Calculated properties

Task: estimate the r²SCAN+U result for hexagonal PtFe2Ba3O9 (P63mc) (at a temperature of 600 K).
Answer: phonon frequency below which 50% of the heat is carried 58 cm⁻¹ and phonon frequency below which 90% of the heat is carried 189 cm⁻¹

Task: estimate the r²SCAN+rVV10 result for MnIn2Se2S2 (C2) (at 600 K).
Answer: phonon frequency below which 50% of the heat is carried 32 cm⁻¹ and phonon frequency below which 90% of the heat is carried 65 cm⁻¹

Task: estimate the r²SCAN+U result for Mn2ScInO6 (R3) (at 600 K).
Answer: phonon frequency below which 50% of the heat is carried 70 cm⁻¹ and phonon frequency below which 90% of the heat is carried 184 cm⁻¹

Task: estimate the DFT (r2SCAN) result for trigonal RhLiS2 (P-3m1) (at a temperature of 300 K).
Answer: phonon frequency below which 50% of the heat is carried 117 cm⁻¹ and phonon frequency below which 90% of the heat is carried 182 cm⁻¹

Task: estimate the DFT (r2SCAN) result for MgSc2S4 (Fd-3m) (at 600 K).
Answer: phonon frequency below which 50% of the heat is carried 56 cm⁻¹ and phonon frequency below which 90% of the heat is carried 164 cm⁻¹

Q: What does DFT (r2SCAN) give for trigonal Ga2InF9 (P321) (at a temperature of 300 K)?
A: The phonon frequency below which 50% of the heat is carried is 53 cm⁻¹ and the phonon frequency below which 90% of the heat is carried is 209 cm⁻¹.

Q: What does DFT (r2SCAN) give for monoclinic Rb2Ti6O13 (rubidium hexatitanate) (C2/m) (at a temperature of 600 K)?
A: The phonon frequency below which 50% of the heat is carried is 78 cm⁻¹ and the phonon frequency below which 90% of the heat is carried is 341 cm⁻¹.

Task: estimate the DFT (r2SCAN) result for rhombohedral InAlB2O6 (R-3) (at a temperature of 600 K).
Answer: phonon frequency below which 50% of the heat is carried 100 cm⁻¹ and phonon frequency below which 90% of the heat is carried 340 cm⁻¹